DFT results

At the r2SCAN+rVV10 level, InNa3Cl6 in No. 163 shows an electrons per atom (filled shells, In 5s) of 0.8, a band centre from the valence band top (filled shells, In 5s) of -5.43 eV, an electrons per atom (filled shells, In 5p) of 1.4, an electrons per atom (filled shells, Cl 3p) of 5.6 and a band centre from the valence band top (filled shells, Cl 3p) of -0.86 eV.
At the DFT (r2SCAN) level, YCaP7O20 in No. 15 shows a formation energy of -2.6 eV/atom.